{"formula": "Cs₃CdBr₅", "sg": "I4/mcm, tetragonal", "case": "Al at the Cd position (Al_Cd), 1 in every 4 substituted", "xc": "PBEsol+D3(BJ)", "net spin magnetic moment per cell [Bohr magnetons]": 0.956, "maximum atom-resolved spin moment [Bohr magnetons]": 0.245}
{"formula": "Mg₂InSbN₄", "sg": "Pmn2₁, orthorhombic", "case": "Au at the Mg position (Au_Mg), 1 in every 8 substituted", "xc": "r2SCAN meta-GGA", "net spin magnetic moment per cell [Bohr magnetons]": 1, "maximum atom-resolved spin moment [Bohr magnetons]": 0.278}
{"formula": "ordered In₀.₂₅Al₀.₇₅P₀.₇₅Sb₀.₂₅", "sg": "R3m, rhombohedral", "case": "Zn at the Al position (Zn_Al) (next to 4 P), 1 in every 12 substituted", "xc": "r2SCAN+D3(BJ)-ATM", "remark": "doubtful: the moment doesn't fit the electron count, so bands are partly filled on this k-mesh", "net spin magnetic moment per cell [Bohr magnetons]": 0.556, "maximum atom-resolved spin moment [Bohr magnetons]": 0.068}
{"formula": "BeV₂O₆", "sg": "C2, monoclinic", "case": "N at the O position (N_O) (site 3 of 3), x_N = 4.17%", "xc": "r2SCAN meta-GGA", "net spin magnetic moment per cell [Bohr magnetons]": 1, "maximum atom-resolved spin moment [Bohr magnetons]": 0.668}
{"formula": "delafossite CuInO₂", "case": "Nb at the In position (Nb_In), 1 in every 7 substituted", "xc": "DFT (PBEsol)", "remark": "doubtful", "net spin magnetic moment per cell [Bohr magnetons]": 0.416, "maximum atom-resolved spin moment [Bohr magnetons]": 0.266}
{"formula": "VPt₄SSe₉", "sg": "P3m1, trigonal", "case": "As at the Se position (As_Se) (site 8 of 9), 1 in every 27 substituted", "xc": "HSE06+D3(BJ)", "remark": "doubtful: the cells may differ in a second way, such as a distortion that only some of them made, so their differences needn't come from the stated change", "net spin magnetic moment per cell [Bohr magnetons]": 3.89, "maximum atom-resolved spin moment [Bohr magnetons]": 1.761}
{"formula": "NaAgV₂O₄F₄", "sg": "P2/c, monoclinic", "case": "Zn at the Ag position (Zn_Ag), 1 in every 4 substituted", "xc": "PBEsol+U", "net spin magnetic moment per cell [Bohr magnetons]": 1, "maximum atom-resolved spin moment [Bohr magnetons]": 0.545}
{"formula": "Co3GaN", "sg": "R-3m", "case": "P substituting for N, 1 in 7", "xc": "HSE06 hybrid DFT", "remark": "doubtful: the cells may be in different spin or electronic states, so their differences needn't come from the stated change", "net spin magnetic moment per cell [Bohr magnetons]": 22.55, "maximum atom-resolved spin moment [Bohr magnetons]": 1.483}
{"formula": "tolovkite (IrSbS)", "case": "Br at the S position (Br_S), 1 in every 8 substituted", "xc": "AM05", "remark": "doubtful", "net spin magnetic moment per cell [Bohr magnetons]": 0.451, "maximum atom-resolved spin moment [Bohr magnetons]": 0.045}
{"formula": "famatinite-type InGa3P4", "sg": "I-42m", "case": "neutral In vacancy, 32-atom cell", "xc": "optPBE-vdW", "remark": "doubtful", "net spin magnetic moment per cell [Bohr magnetons]": 0.176, "maximum atom-resolved spin moment [Bohr magnetons]": 0.017}
{"formula": "zinc-blende GaSb", "case": "Na at the Ga position (Na_Ga), 1 in every 16 substituted", "xc": "DFT-LDA", "remark": "doubtful: the moment doesn't fit the electron count, so bands are partly filled on this k-mesh", "net spin magnetic moment per cell [Bohr magnetons]": 0.888, "maximum atom-resolved spin moment [Bohr magnetons]": 0.111}
{"formula": "CsCoC4O4", "sg": "I-4", "case": "neutral C vacancy, 40-atom cell", "xc": "r2SCAN meta-GGA", "net spin magnetic moment per cell [Bohr magnetons]": 2, "maximum atom-resolved spin moment [Bohr magnetons]": 1.324}
{"formula": "B-Ta₂O₅", "case": "Ga at the Ta position (Ga_Ta), x_Ga = 8.33%", "xc": "r2SCAN meta-GGA", "net spin magnetic moment per cell [Bohr magnetons]": 2, "maximum atom-resolved spin moment [Bohr magnetons]": 0.775}
{"formula": "ZnSeO₃", "sg": "Pnma, orthorhombic", "case": "Bi at the Zn position (Bi_Zn), 1 in every 8 substituted", "xc": "r2SCAN meta-GGA", "net spin magnetic moment per cell [Bohr magnetons]": 1, "maximum atom-resolved spin moment [Bohr magnetons]": 0.183}
{"formula": "Ga₃PAsSb", "sg": "P3m1, trigonal", "case": "neutral P-on-Ga antisite (P_Ga) (next to 3 As and 1 P), 36-atom simulation cell", "xc": "N12", "remark": "doubtful", "net spin magnetic moment per cell [Bohr magnetons]": 0.116, "maximum atom-resolved spin moment [Bohr magnetons]": 0.013}
{"formula": "MgZrTiO5", "sg": "Cmc21", "case": "Nb substituting for Ti, 1 in 6", "xc": "DFT (PBEsol)", "remark": "doubtful: two programs disagree under PBEsol", "net spin magnetic moment per cell [Bohr magnetons]": 1}